Calculated properties

* rock-salt InN (Fm-3m): SevenNet-l3i5 (machine-learned potential) E_form 0.26 eV/atom; vs experimental value: InN (P63mc): formation enthalpy -4.8 kcal/mol (298 K)
* BaAgNiP2 (I-4m2): DFT (PBEsol) E_form -0.50 eV/atom
* Ta2ReRu (Fm-3m, cubic): DFT (PBEsol) (remark: doubtful: it includes the strain energy of another functional's geometry) E_form -0.34 eV/atom
* ZrPt2Se3Te3 (Cm, monoclinic), 2D form, 1-layer-thick film: r²SCAN+D3(BJ) E_form -0.59 eV/atom
* MoWReS5Se, sheet: MACE-MPA-0 (machine-learned potential) E_form -0.65 eV/atom
* K3B2TaNb2O12 (Amm2, orthorhombic): r2SCAN meta-GGA E_form -2.83 eV/atom
* L10 NiFe (P4/mmm): DFT (PBEsol) E_form -0.05 eV/atom
* ordered WS1.5Se0.5 (Cm, monoclinic): DFT (PBEsol) (remark: doubtful: it includes the strain energy of another functional's geometry) E_form -0.84 eV/atom
* ordered Sc0.75In0.25N (C2/m, monoclinic): DFT (PBE) (remark: doubtful: it includes the strain energy of another functional's geometry) E_form -1.39 eV/atom
* beta-quartz GeO2: DFT (PBE) (remark: doubtful: it includes the strain energy of another functional's geometry) E_form -1.30 eV/atom; vs experimental value: GeO2 (amorphous): formation enthalpy -128.4 kcal/mol (298 K)
* SnGeBi4Te8 (Cm, monoclinic): PET-MAD-S 1.6 (machine-learned potential) (remark: doubtful: it includes the strain energy of another functional's geometry) E_form -0.22 eV/atom
* MoSe2 (P21/m, monoclinic), 2D form, 1-layer-thick film: DFT-LDA (remark: doubtful: it includes the strain energy of another functional's geometry) E_form -0.55 eV/atom
* Sr2SnZrO6 (I4/m, tetragonal): DFT (PBEsol) E_form -2.88 eV/atom
* Mg5HgSTe2Se3 (Cm, monoclinic): DFT (PBEsol) E_form -0.93 eV/atom
* WSeTe (P-3m1, trigonal), 2D form, 1-layer-thick film: DFT (PBE) (remark: doubtful: it includes the strain energy of another functional's geometry) E_form -0.23 eV/atom
* ZrSnSe4 (P2/m, monoclinic): PET-OMAD-S (machine-learned potential) (remark: doubtful: it includes the strain energy of another functional's geometry) E_form -0.79 eV/atom